With RPBE at r2SCAN's lattice, we obtain for the (Ge_Zr–O_i) defect complex in monoclinic ZrO2 in P21/c (charge +2, at a 3-fold site of O, C1 symmetry) a shortest O–O bond length at the defect of 1.488 Å and a 2nd-shortest O-O bond length at the defect of 1.499 Å. With PBEsol at r2SCAN's lattice, we obtain for the (Ti_In–O_i) defect complex in bixbyite In2O3 (charge +2, C1 symmetry) (remark: further local modes may be missing) a bond length r(O–O) in the defect center of 1.359 Å.